First-principles data

Nb4ZnGa [P4/mcc]; r2SCAN; 11 component of the elastic stiffness tensor in Voigt notation: 282 GPa; 12 component of the elastic stiffness tensor in Voigt notation: 122 GPa; 13 component of the elastic stiffness tensor in Voigt notation: 116 GPa; 33 component of the elastic stiffness tensor in Voigt notation: 307 GPa; 44 component of the elastic stiffness tensor in Voigt notation: 134 GPa; 66 component of the elastic stiffness tensor in Voigt notation: 102 GPa
Cu3 In1 O6 [Cmmm]; r2SCAN; 11 component of the elastic stiffness tensor in Voigt notation: 341 GPa; 12 component of the elastic stiffness tensor in Voigt notation: 140 GPa; 13 component of the elastic stiffness tensor in Voigt notation: 117 GPa; 22 component of the elastic stiffness tensor in Voigt notation: 364 GPa; 23 component of the elastic stiffness tensor in Voigt notation: 125 GPa; 33 component of the elastic stiffness tensor in Voigt notation: 264 GPa
Cu3 La2 Ni1 [Pmm2]; r2SCAN; 44 component of the elastic stiffness tensor in Voigt notation: 5.4 GPa; 55 component of the elastic stiffness tensor in Voigt notation: 16.2 GPa; 66 component of the elastic stiffness tensor in Voigt notation: 16.7 GPa
Ga4 La1 Pd2 Rh1 [R-3m]; r2SCAN; 11 component of the elastic stiffness tensor in Voigt notation: 201 GPa; 12 component of the elastic stiffness tensor in Voigt notation: 95.6 GPa; 13 component of the elastic stiffness tensor in Voigt notation: 70.8 GPa; 33 component of the elastic stiffness tensor in Voigt notation: 139 GPa; 44 component of the elastic stiffness tensor in Voigt notation: 51.3 GPa; 14 component of the elastic stiffness tensor in Voigt notation: -28.9 GPa
CaMgAl [Imma]; r2SCAN; 11 component of the elastic stiffness tensor in Voigt notation: 90.1 GPa; 12 component of the elastic stiffness tensor in Voigt notation: 12.5 GPa; 13 component of the elastic stiffness tensor in Voigt notation: 26.3 GPa; 22 component of the elastic stiffness tensor in Voigt notation: 90.4 GPa; 23 component of the elastic stiffness tensor in Voigt notation: 25.7 GPa; 33 component of the elastic stiffness tensor in Voigt notation: 81.0 GPa
Ba1 Ge3 Mg4 [P4/mmm]; r2SCAN; 11 component of the elastic stiffness tensor in Voigt notation: 117 GPa; 12 component of the elastic stiffness tensor in Voigt notation: 17.4 GPa; 13 component of the elastic stiffness tensor in Voigt notation: 24.5 GPa; 33 component of the elastic stiffness tensor in Voigt notation: 99.3 GPa; 44 component of the elastic stiffness tensor in Voigt notation: 46.8 GPa; 66 component of the elastic stiffness tensor in Voigt notation: 42.5 GPa
K3Al2As3 [P21/m]; r2SCAN+rVV10; 44 component of the elastic stiffness tensor in Voigt notation: 7.3 GPa; 55 component of the elastic stiffness tensor in Voigt notation: 16.9 GPa; 66 component of the elastic stiffness tensor in Voigt notation: 5.8 GPa; 15 component of the elastic stiffness tensor in Voigt notation: -7.4 GPa; 25 component of the elastic stiffness tensor in Voigt notation: 3.6 GPa; 35 component of the elastic stiffness tensor in Voigt notation: 5.7 GPa
Ge1 Sr4 Zn3 [Pmm2]; r2SCAN; 11 component of the elastic stiffness tensor in Voigt notation: 64.9 GPa; 12 component of the elastic stiffness tensor in Voigt notation: 17.6 GPa; 13 component of the elastic stiffness tensor in Voigt notation: 19.6 GPa; 22 component of the elastic stiffness tensor in Voigt notation: 50.9 GPa; 23 component of the elastic stiffness tensor in Voigt notation: 21.5 GPa; 33 component of the elastic stiffness tensor in Voigt notation: 35.3 GPa
C7H7ClCoN2O4 [C2/c]; r2SCAN+rVV10; 46 component of the elastic stiffness tensor in Voigt notation: 1.3 GPa
As4 Ba7 O1 [C2/m]; r2SCAN+rVV10; 44 component of the elastic stiffness tensor in Voigt notation: 25.8 GPa; 55 component of the elastic stiffness tensor in Voigt notation: 11.8 GPa; 66 component of the elastic stiffness tensor in Voigt notation: 10.7 GPa; 15 component of the elastic stiffness tensor in Voigt notation: 8.9 GPa; 25 component of the elastic stiffness tensor in Voigt notation: -1.6 GPa; 35 component of the elastic stiffness tensor in Voigt notation: 0.8 GPa
ordered Ca3Sb1.5As0.5 [P21/c]; r2SCAN+rVV10; 44 component of the elastic stiffness tensor in Voigt notation: 14.7 GPa; 55 component of the elastic stiffness tensor in Voigt notation: 8.9 GPa; 66 component of the elastic stiffness tensor in Voigt notation: 18.7 GPa; 15 component of the elastic stiffness tensor in Voigt notation: -1.5 GPa; 25 component of the elastic stiffness tensor in Voigt notation: -4.0 GPa; 35 component of the elastic stiffness tensor in Voigt notation: 0.5 GPa
Ge1 Pb2 S4 [P21/c]; r2SCAN+rVV10; 44 component of the elastic stiffness tensor in Voigt notation: 24.7 GPa; 55 component of the elastic stiffness tensor in Voigt notation: 14.4 GPa; 66 component of the elastic stiffness tensor in Voigt notation: 9.6 GPa; 15 component of the elastic stiffness tensor in Voigt notation: -7.5 GPa; 25 component of the elastic stiffness tensor in Voigt notation: 2.4 GPa; 35 component of the elastic stiffness tensor in Voigt notation: -2.5 GPa
La2Fe2In [Immm]; r2SCAN; 11 component of the elastic stiffness tensor in Voigt notation: 96.4 GPa; 12 component of the elastic stiffness tensor in Voigt notation: 52.3 GPa; 13 component of the elastic stiffness tensor in Voigt notation: 41.0 GPa; 22 component of the elastic stiffness tensor in Voigt notation: 94.0 GPa; 23 component of the elastic stiffness tensor in Voigt notation: 30.7 GPa; 33 component of the elastic stiffness tensor in Voigt notation: 79.1 GPa
BiFePtO6 [P-31c]; r2SCAN+U; 11 component of the elastic stiffness tensor in Voigt notation: 261 GPa; 12 component of the elastic stiffness tensor in Voigt notation: 103 GPa; 13 component of the elastic stiffness tensor in Voigt notation: 105 GPa; 33 component of the elastic stiffness tensor in Voigt notation: 162 GPa; 44 component of the elastic stiffness tensor in Voigt notation: 106 GPa; 15 component of the elastic stiffness tensor in Voigt notation: 0.4 GPa
C8H10MnN12 [P-1]; r2SCAN+rVV10; 45 component of the elastic stiffness tensor in Voigt notation: -8.0 GPa; 46 component of the elastic stiffness tensor in Voigt notation: -0.4 GPa; 56 component of the elastic stiffness tensor in Voigt notation: 0.6 GPa
In4 La2 Sc3 [P21/c]; r2SCAN; 46 component of the elastic stiffness tensor in Voigt notation: -9.3 GPa
C7H7BrO [P21]; r2SCAN+rVV10; 46 component of the elastic stiffness tensor in Voigt notation: 3.4 GPa
elpasolite K2NaYF6; r2SCAN; 11 component of the elastic stiffness tensor in Voigt notation: 90.8 GPa; 12 component of the elastic stiffness tensor in Voigt notation: 17.7 GPa; 44 component of the elastic stiffness tensor in Voigt notation: 14.4 GPa
Cu1 Pt1 Zr4 [I422]; r2SCAN; 11 component of the elastic stiffness tensor in Voigt notation: 178 GPa; 12 component of the elastic stiffness tensor in Voigt notation: 127 GPa; 13 component of the elastic stiffness tensor in Voigt notation: 100 GPa; 33 component of the elastic stiffness tensor in Voigt notation: 173 GPa; 44 component of the elastic stiffness tensor in Voigt notation: 32.8 GPa; 66 component of the elastic stiffness tensor in Voigt notation: 10.5 GPa
Ga4 Mg1 O7 [C2/c]; r2SCAN; 44 component of the elastic stiffness tensor in Voigt notation: 64.9 GPa; 55 component of the elastic stiffness tensor in Voigt notation: 59.4 GPa; 66 component of the elastic stiffness tensor in Voigt notation: 25.4 GPa; 15 component of the elastic stiffness tensor in Voigt notation: 4.7 GPa; 25 component of the elastic stiffness tensor in Voigt notation: 4.5 GPa; 35 component of the elastic stiffness tensor in Voigt notation: -19.9 GPa
Mn2 Ni3 Pt3 [Pmmm]; r2SCAN; 44 component of the elastic stiffness tensor in Voigt notation: 134 GPa; 55 component of the elastic stiffness tensor in Voigt notation: 128 GPa; 66 component of the elastic stiffness tensor in Voigt notation: 132 GPa
Co3 Mg2 O8 [P63mc]; r2SCAN+U; 11 component of the elastic stiffness tensor in Voigt notation: 319 GPa; 12 component of the elastic stiffness tensor in Voigt notation: 130 GPa; 13 component of the elastic stiffness tensor in Voigt notation: 105 GPa; 33 component of the elastic stiffness tensor in Voigt notation: 209 GPa; 44 component of the elastic stiffness tensor in Voigt notation: 53.5 GPa
Ca2Au2Al3 [C2/m]; r2SCAN; 11 component of the elastic stiffness tensor in Voigt notation: 92.6 GPa; 12 component of the elastic stiffness tensor in Voigt notation: 52.0 GPa; 13 component of the elastic stiffness tensor in Voigt notation: 31.2 GPa; 22 component of the elastic stiffness tensor in Voigt notation: 145 GPa; 23 component of the elastic stiffness tensor in Voigt notation: 65.2 GPa; 33 component of the elastic stiffness tensor in Voigt notation: 123 GPa
Nb5In [Cmmm]; r2SCAN; 44 component of the elastic stiffness tensor in Voigt notation: 51.1 GPa; 55 component of the elastic stiffness tensor in Voigt notation: 78.9 GPa; 66 component of the elastic stiffness tensor in Voigt notation: 55.6 GPa